Computed values

* amorphous InGaZnO4, Zn atom (bonded to 4 O; 3.43 Å from the defect) at an O vacancy holding one H (charge +1; as H on metal; the missing O was bonded to 2 Ga and 1 Zn; nearest metals Zn at 2.2 Å, Ga at 2.2 Å, Ga at 2.4 Å, Zn at 2.8 Å and Ga at 3.2 Å): HSE06 on r2SCAN geometries (remark: such values missed their lab check; a learned potential made the glass) zinc-67 quadrupolar coupling C_Q 20.4 MHz
* amorphous SiO₂ after drying, with 1.4 free OH/nm² and exposed, strained Si centers, F atom (in C4F6; bonded to C; F-C 1.31 Å; one of 2 alike) of reacted hexafluorobutadiene (inserted into a surface Si-O bond), at a coverage of 0.69/nm²: HSE06 ΔSCF on r2SCAN+rVV10 geometries (remark: not checked against measurements; one small patch, and a learned potential made the glass; the surface is metastable, as it has a lower form; other products may be lower) F 1s binding energy shift vs. C-bonded F in gaseous C₄F₆ (F–C bond length 1.31 Å) -0.63 eV